DFT results

1. O vacancy with added NH near the interface of amorphous Al2O3 on amorphous InGaZnO4, 0.2 Å from interface 1 on the amorphous InGaZnO4 side: HSE06 (remark: one site in one model; the passivant doesn't stay bonded at the defect; this method missed its lab check) a_iso (14N, atom with the most spin, q = +5) 46.0 MHz
2. N at the O site near the SiO2-on-Al0.25Ga0.75N polar-face interfaces, a-SiO2/Al0.25Ga0.75N(000-1) N-face, interface 2, 1.2 Å into the a-SiO2, site bonded to 2 Si: HSE06 (remark: one site in one model; this method missed its lab check) a_iso (14N, atom with the most spin, q = +2) 31.4 MHz